DFT results

GGA-PBEsol gives hexagonal ZrAuIn (space group P-6m2) (remark: doubtful: the cell's symmetry or starting geometry may have kept it from a lower structure) an average DOS within approximately ±0.4 eV of the Fermi level of 0.601 states/eV per atom and an ω_max(Γ) of the simulation cell of 205.5 cm^-1.
r²SCAN predicts that orthorhombic ZrW2MoSi8 (space group Pmmm) has an average DOS within approximately ±0.4 eV of the Fermi level of 0.210 states/eV per atom.